Computed values

When an ordered monolayer of the alcohol C18H38O (R-OH → RO* + ½ H2, R = octadecyl) on pristine (110) facet of Ta (5.21 molecules per nm², 2 per cell) is calculated with rev-vdW-DF2 (remark: this kind of calculation missed its lab check; such tilts were far too large), the average tail tilt angle from the surface normal is 24 degrees. We ran rev-vdW-DF2 on an ordered monolayer of the aminosilane C8H21NSi (O-H* + R-SiMe2(NMe2) → O-SiMe2R* + HNMe2, R = butyl) on hydroxylated monoclinic HfO2(001), with 7.6 bridging OH per nm² (2.53 molecules per nm², 2 per cell) (remark: this kind of calculation missed its lab check; such tilts were far too large) and found that its average tail tilt angle from the surface normal is 29.5 degrees. We ran rev-vdW-DF2 on an ordered monolayer of C6H6O (R-OH → RO* + H*, R = phenyl, H* on a surface anion) on clean rutile GeO2(110) (4.2 molecules per nm², 3 per cell) (remark: this kind of calculation missed its lab check; sensitive to the slab's thickness; such tilts were far too large; protons moved, so the layer isn't quite the equation's product) and found that its average tail tilt angle from the surface normal is 25 degrees. When an ordered monolayer of the carboxylic acid C9H18O2 (R-COOH → RCOO* + H*, R = octyl, H* on a surface anion) on uncoated RuO2(110) substrate (5.1 molecules per nm², 2 per cell) is calculated with rev-vdW-DF2 (remark: this kind of calculation missed its lab check; r2SCAN+rVV10's magnetism here may be an artefact; such tilts were far too large; not every molecule is bonded to the surface; protons moved, so the layer isn't quite the equation's product; without spin, though the layer may be magnetic), the average tail tilt angle from the surface normal is 29 degrees. When an ordered monolayer of the aminosilane C16H34F3NSi (O-H* + R-SiMe2(NMe2) → O-SiMe2R* + HNMe2, R = 12,12,12-trifluorododecyl) on OH-covered (0001) face of α-Al2O3 bearing 15.3 bridging OH groups per square nanometre (3.41 molecules per nm², 2 per cell) is calculated with rev-vdW-DF2 (remark: this kind of calculation missed its lab check; such tilts were far too large), the average tail tilt angle from the surface normal is 47.5 degrees. We ran rev-vdW-DF2 on an ordered monolayer of the thiol C11H24OS (R-SH → RS* + H*, R = 11-hydroxyundecyl, H* on a surface anion) on clean rutile TiO2(110) (5.23 molecules per nm², 2 per cell) (remark: this kind of calculation missed its lab check; sensitive to the slab's thickness; such tilts were far too large; not every molecule is bonded to the surface; protons moved, so the layer isn't quite the equation's product) and found that its average tail tilt angle from the surface normal is 28 degrees. When an ordered monolayer of the carboxylic acid C7H6O2 (R-COOH → RCOO* + ½ H2, R = phenyl) on pristine (110) facet of Nb (4.34 molecules per nm², 2 per cell) is calculated with rev-vdW-DF2 (remark: this kind of calculation missed its lab check; such tilts were far too large; a carboxylate has bent over, and binds through its carbon too), the average tail tilt angle from the surface normal is 17 degrees. When an ordered monolayer of the alkene C8H3F5 (Ge-H* + R-CH=CH2 → Ge-CH2CH2R*, R = pentafluorophenyl) on Ge(100)-(2×1):H with one H per dimer Ge (3.13 molecules per nm², 2 per cell) is calculated with rev-vdW-DF2 (remark: this kind of calculation missed its lab check; such tilts were far too large), the average tail tilt angle from the surface normal is 33 degrees.